Simulation summary

| Crystal | Symmetry | Case | Functional | Result |
|---|---|---|---|---|
| MoTaS3Te | P3m1 | - | rVV10 | lowest Γ-point phonon frequency excluding acoustic modes (imaginary reported as negative) 22.27 cm-1 |
| V2CuO6 | P-1 | under uniaxial strain of +0.5% in the [001] direction | MACE-MPA-0+D3(BJ) (machine-learned potential) | lowest Γ-point phonon frequency excluding acoustic modes (imaginary reported as negative) 100.2 cm-1 |
| Ir7Ag | P4/mmm | -0.5% biaxial strain parallel to (110) | PET-OMat-S (machine-learned potential) | lowest Γ-point phonon frequency excluding acoustic modes (imaginary reported as negative) 49.78 cm-1 |
| Cu5Ag | P4/mmm | - | HSE | lowest Γ-point phonon frequency excluding acoustic modes (imaginary reported as negative) 78.22 cm-1 |
| CdBa2Te2F2 | P-4m2 | - | PBEsol+D3 | lowest Γ-point phonon frequency excluding acoustic modes (imaginary reported as negative) 46.33 cm-1 |
| InYAgNaI6 | R3 | (0001)-plane biaxial strain: +2%, cell clamped out of plane | r²SCAN | lowest Γ-point phonon frequency excluding acoustic modes (imaginary reported as negative) 25.82 cm-1 |
| Mg2Zn2Se3Te | C2 | - | r²SCAN | lowest Γ-point phonon frequency excluding acoustic modes (imaginary reported as negative) 70.05 cm-1; average ε_∞ 5.485; directionally averaged long-wavelength refractive index 2.342 |
| Ta2BiInO8 | P-1 | -0.8% biaxial strain parallel to (001) | GGA-PBEsol | lowest Γ-point phonon frequency excluding acoustic modes (imaginary reported as negative) 54.04 cm-1 |
| ordered Mg0.5Zn0.5Se | P3m1 | - | PET-OMAD-S (machine-learned potential) | lowest Γ-point phonon frequency excluding acoustic modes (imaginary reported as negative) 48.10 cm-1; isotropic average of the lattice thermal conductivity tensor at 300 K 9.775 W/mK; in-plane (⊥ c) lattice thermal conductivity at 300 K 10.30 W/mK; c-axis phonon thermal conductivity κ_ph at T = 300 K 8.733 W/mK; lattice thermal conductivity (κ_xx + κ_yy + κ_zz)/3 at 300 K with one isotope per element 10.25 W/mK |
| ScAlN2 | P3m1 | at 7.5 GPa | GGA-PBEsol | lowest Γ-point phonon frequency excluding acoustic modes (imaginary reported as negative) 227.2 cm-1; isotropic average of the lattice thermal conductivity tensor at 300 K 73.77 W/mK; in-plane (⊥ c) lattice thermal conductivity at 300 K 76.55 W/mK; c-axis phonon thermal conductivity κ_ph at T = 300 K 68.20 W/mK; lattice thermal conductivity (κ_xx + κ_yy + κ_zz)/3 at 300 K with one isotope per element 73.80 W/mK |
| NiRh2CoLa2 | C2/m | under uniaxial strain of +0.8% in the [010] direction | r²SCAN | lowest Γ-point phonon frequency excluding acoustic modes (imaginary reported as negative) 84.24 cm-1 |
| CdCN2 | R-3m | -0.5% biaxial strain parallel to (0001) | r²SCAN | lowest Γ-point phonon frequency excluding acoustic modes (imaginary reported as negative) 196.9 cm-1; average ε_∞ 4.150; directionally averaged long-wavelength refractive index 2.037; birefringence (n_e − n_o) 0.652 |